{"compound": "cubic BN (F-43m) with Sn on 6.25% of the B sites (5.3×10²¹ cm⁻³)", "system": "periodic array of neutral dopants, at the undoped r2SCAN lattice, no spin-orbit coupling", "method": "r2SCAN meta-GGA", "remark": "not checked against measurements; the Fermi level is uncertain", "Fermi level above the conduction band edge [eV]": 0.972}
{"compound": "Ta_Ga-doped α-Ga2O3 (R-3c) at 6.25% Ga-site occupancy (2.6×10^21 cm^-3)", "system": "periodic dopants in charge state q = 0, undoped lattice parameters from r2SCAN, w/o SOC", "method": "LAK on r2SCAN geometries", "remark": "not checked against measurements; dopant states pin the Fermi level, so the carrier count is an estimate", "Fermi level above the conduction band edge [eV]": 0.712}